First-principles data

r²SCAN gives Mo replacing Ti at the (011) twin boundary of C54-type TiSi2 (3.53 solute atoms nm⁻², cell setting with a shortest and c longest) (remark: the solute's site lies off the boundary plane) a nearest-neighbor Mo-Si distance (shortest) of 2.49 Å, a Bader charge of the Mo solute of 0.20 e and a solute-induced expansion normal to the boundary (relative to the clean boundary) of -0.02 Å.